With r²SCAN+rVV10//rev-vdW-DF2, we obtain for SiH₃SiH₂ adsorbed on Ru(0001) with an F precoverage of 11.8 nm⁻² (periodic surface cell of 1.02 square nanometres) (remark: the same calculation in rev-vdW-DF2 missed its lab check on clean surfaces; an adsorbed state may be short-lived; an adsorbate has partly split) a change in adsorption energy relative to the clean surface (positive = weaker binding) of 3.67 eV.
Calculations on AlI3 adsorbed on Al-terminated θ-CuAl2(001) precovered with 2.2 acac per nm² (1.83 nm² cell, acac: acetylacetonate) with RPBE//rev-vdW-DF2 (remark: the same calculation in rev-vdW-DF2 missed its lab check on clean surfaces; the layer rearranges into a higher form than its reference, and a lower one may exist; an adsorbed state may be short-lived; the layer has a lower arrangement that the search missed; the clean surface's cell may differ in width) yield a change in adsorption energy relative to the clean surface (positive = weaker binding) of 2.09 eV.
Calculations on OH adsorbed on Mo(321) precovered with 1.2 PhEt per nm² (1.67 nm² cell, PhEt: ethylbenzene) with RPBE//rev-vdW-DF2 (remark: the same calculation in rev-vdW-DF2 missed its lab check on clean surfaces; the clean surface's cell may differ in width) yield a change in adsorption energy relative to the clean surface (positive = weaker binding) of 0.03 eV.
With optB88-vdW//rev-vdW-DF2, we obtain for HI adsorbed on Co/Si-terminated CoSi(100) precovered with 6.0 I per nm² (1.17 nm² cell) (remark: the same calculation in rev-vdW-DF2 missed its lab check on clean surfaces; it binds differently on the clean surface) a change in adsorption energy relative to the clean surface (positive = weaker binding) of 0.41 eV.